DFT results

Task: estimate the r2SCAN ΔSCF on r2SCAN+rVV10 geometries result for an S atom (in OS; bonded to O, and to 2 Cu of the surface) of reacted SOCl2 (split into OS (on Cu) and 2 × Cl (on Cu)) on bare Cu(111) (coverage 1.14 per nm²) (remark: not checked against measurements; other products may be lower).
Answer: S 2p3/2 XPS chemical shift with respect to S bound to O and 2 Cl in gas-phase SOCl2, aligned to the vacuum level by adding the adsorbate-free surface's work function -7.35 eV, initial-state part of the S 2p3/2 shift (relative to S bonded to O and 2 Cl in gaseous SOCl2, after adding the adsorbate-free surface's work function) -3.43 eV and final-state (screening) part of the S 2p3/2 shift (relative to S bonded to O and 2 Cl in gaseous SOCl2, after adding the adsorbate-free surface's work function) -3.92 eV

Task: estimate the PBEsol ΔSCF on r2SCAN+rVV10 geometries result for an S atom (in a molecule with no bond to the surface; bonded to 3 O and C) of intact adsorbed MeSO3H on (101) face of alpha-cristobalite SiO2 carrying 4.9 hydroxyls per square nanometre as single silanols (at a coverage of 0.61/nm²) (remark: not checked against measurements).
Answer: EB(S 2p3/2) − EB(S 2p3/2, S bonded to 3 O and C in gas-phase MeSO3H) -0.56 eV

Q: What does PBEsol ΔSCF on r2SCAN+rVV10 geometries give for an S atom (bonded to H and C, and to 2 Co of the surface) of intact adsorbed MeSH on adsorbate-free Co(0001) (at a coverage of 1.19/nm²) (remark: not checked against measurements; at best metastable, as a reacted form is lower)?
A: The core-level S 2p3/2 binding-energy shift (relative to S bonded to H and C in gaseous MeSH, after adding the adsorbate-free surface's work function) is -0.49 eV.

Q: What does r2SCAN ΔSCF on r2SCAN+rVV10 geometries give for an S atom (bonded to 3 Si of the surface) of adsorbed atomic S on clean CoSi2(111) surface with Si–Co–Si trilayer termination (at a coverage of 0.91/nm²) (remark: not checked against measurements; a bond of the surface opens)?
A: The XPS chemical shift of S 2p3/2 vs. S bonded to 2 H in H2S(g) (adsorbate-free surface work function added) is -3.27 eV, the S 2p3/2 BE shift due to initial-state effects, relative to S with bonds to 2 H in H2S vapor, with the adsorbate-free surface's WF added is 1.22 eV and the core-hole relaxation component of the sulfur 2p3/2 binding energy shift relative to S bonded to 2 H in an isolated H2S molecule, vacuum-aligned by adding the work function of the adsorbate-free slab is -4.49 eV.

Q: What does PBEsol ΔSCF on r2SCAN+rVV10 geometries give for an S atom (bonded to H and C, and to Ni of the surface) of intact adsorbed BuSH on clean (110) surface of NiAl (at a coverage of 1.08/nm²) (remark: not checked against measurements)?
A: The core-level S 2p3/2 binding-energy shift (relative to S bonded to H and C in gaseous BuSH, after adding the adsorbate-free surface's work function) is -0.65 eV.

Q: What does RPBE ΔSCF on r2SCAN+rVV10 geometries give for an S atom (in C2H5S; bonded to C, and to 2 Ru of the surface) of reacted EtSH (split into C2H5S (on Ru) and H (on Ru)) on clean (110) surface of RuAl (at a coverage of 1.00/nm²) (remark: not checked against measurements; other products may be lower)?
A: The core-level S 2p3/2 binding-energy shift (relative to S bonded to H and C in gaseous EtSH, after adding the adsorbate-free surface's work function) is -2.29 eV.

Q: What does PBEsol ΔSCF on r2SCAN+rVV10 geometries give for an S atom (bonded to H and C, and to 2 Rh of the surface) of intact adsorbed EtSH on adsorbate-free Rh(111) (at a coverage of 1.01/nm²) (remark: not checked against measurements; at best metastable, as a reacted form is lower)?
A: The core-level S 2p3/2 binding-energy shift (relative to S bonded to H and C in gaseous EtSH, after adding the adsorbate-free surface's work function) is 0.08 eV.

Q: What does PBEsol ΔSCF on r2SCAN+rVV10 geometries give for an S atom (in SH; bonded to H, and to Si of the surface) of reacted H2S (split into SH (on Si) and H (on Si)) on bare Si(100), with buckled dimers (p(2×2)) (coverage 0.85 per nm²) (remark: not checked against measurements; other products may be lower)?
A: The S 2p3/2 CLS relative to S coordinated to 2 H in an isolated H2S molecule is -3.06 eV.

Task: estimate the HSE06 ΔSCF on r2SCAN+rVV10 geometries result for an S atom (in CH3O3S, which has no bond to the surface; bonded to 3 O and C; accepting an H bond from O) of reacted MeSO3H (split into CH3O3S (with no bond to the surface) and H (on O)) on (0001)-oriented α-Al2O3 with its surface hydroxylated to 15.3 bridging OH per nm² (at a coverage of 0.73/nm²) (remark: not checked against measurements; other products may be lower).
Answer: EB(S 2p3/2) − EB(S 2p3/2, S bonded to 3 O and C in gas-phase MeSO3H) -2.55 eV

Q: What does r2SCAN ΔSCF on r2SCAN+rVV10 geometries give for an S atom (in C2H5S; bonded to C, and to 3 W of the surface) of the adsorbed product of the step EtSH → SEt* + H* (EtSH dissociates at a bond to H) on adsorbate-free W(110) (at a coverage of 0.88/nm²) (remark: not checked against measurements; the product may have lower forms)?
A: The core-level S 2p3/2 binding-energy shift (relative to S bonded to H and C in gaseous EtSH, after adding the adsorbate-free surface's work function) is -1.37 eV, the initial-state part of the S 2p3/2 shift (relative to S bonded to H and C in gaseous EtSH, after adding the adsorbate-free surface's work function) is 2.30 eV and the final-state (screening) part of the S 2p3/2 shift (relative to S bonded to H and C in gaseous EtSH, after adding the adsorbate-free surface's work function) is -3.67 eV.

Task: estimate the r2SCAN ΔSCF on r2SCAN+rVV10 geometries result for an S atom (in CH3O3S; bonded to 3 O and C) of the adsorbed product of the step OH* + MeSO3H → O3SMe* + H2O on hydroxyl-terminated MgO(111) with 13.1 bridging OH groups per square nanometer (at a coverage of 1.09/nm²) (remark: not checked against measurements; the product may have lower forms).
Answer: EB(S 2p3/2) − EB(S 2p3/2, S bonded to 3 O and C in gas-phase MeSO3H) -3.18 eV, initial-state part of the S 2p3/2 shift (relative to S bonded to 3 O and C in gaseous MeSO3H) -1.99 eV and final-state (screening) part of the S 2p3/2 shift (relative to S bonded to 3 O and C in gaseous MeSO3H) -1.19 eV

Q: What does PBEsol ΔSCF on r2SCAN+rVV10 geometries give for an S atom (bonded to H and C, and to Ti of the surface) of intact adsorbed EtSH on hydroxylated anatase TiO2 (001) facet with 4.7 singly coordinated OH groups per nm² (at a coverage of 0.78/nm²) (remark: not checked against measurements; the real surface's full reconstruction is left out)?
A: The S 2p3/2 binding energy shift vs. S bound to H and C in gaseous EtSH is -0.29 eV.